low-density amorphous structure of InGaZnO4 at 4.75 grams per cubic centimetre, O atom (bonded to 2 In and 1 Zn; 3.40 Å from the defect) at interstitial H (charge -1; as H on metal; nearest metals Zn at 1.7 Å, In at 1.8 Å, Zn at 2.9 Å, In at 3.2 Å and Ga at 3.3 Å) / DFT (r2SCAN) (remark: not checked against measurements; a learned potential made the glass; usually not the lowest form at this charge; without the cell's charged background, about 0.2 eV higher per unit of positive charge; with the core hole its sign may differ) / O 1s binding energy shift in the initial-state approximation, relative to the O mean in the pristine film: -0.16 eV / initial-state chemical shift of the O 1s XPS binding energy from the same atom's defect-free value: -0.22 eV
a-SiO2 (4.1 OH/nm²), iodoethane adsorbed, 1.45 nm² cell / rev-vdW-DF2//r²SCAN+rVV10 (remark: not checked against measurements; one patch of a glass that a learned potential made; the slab has a lower form) / energy of molecular adsorption, with negative values meaning bound: -0.73 eV
monoclinic HfO2 (space group P21/c), Sr on Hf's site, net spin 0 μB at charge 0 and 1 μB at charge -1, in a metastable form at charge 0 / hybrid DFT (HSE06) (remark: one charge is never the lowest (negative U); from an extrapolated curve; such values missed their lab check) / reorganization energy in charge state 0, from the optimized geometry of charge state -1: 2.98 eV / Huang–Rhys factor in charge state 0, starting from the geometry of charge state -1: 66
clean molybdenum (110) surface, reaction SiH3(NiPr2) → C6H16NSi* + H* (by C-H scission; SiH3(NiPr2) = (diisopropylamino)silane), 1.12 nm² cell, gas at 10 Pa / transition-state theory on r²SCAN+rVV10 (remark: this method missed its lab check on sticking probabilities; assumes that the H is carried off; with estimated vibrations) / log10 of the net turnover frequency in s⁻¹ at 150 °C, neglecting competing reactions: 4.2 / log10 of the net turnover frequency in s⁻¹ at 250 °C, neglecting competing reactions: 4.3 / log10 of the net turnover frequency in s⁻¹ at 350 °C, neglecting competing reactions: 4.3 / log10 of the net turnover frequency in s⁻¹ at 450 °C, neglecting competing reactions: 4.2
the reaction CH3CH(CH3)CH2C(CH3)CH3* → CH3CH(CH3)CHC(CH3)CH3* + H* on Ru(10-11) / optB88-vdW//rev-vdW-DF2 (remark: the same calculation in rev-vdW-DF2 missed its lab check) / intrinsic activation energy of the surface step, from the adsorbed reactant: 0.14 eV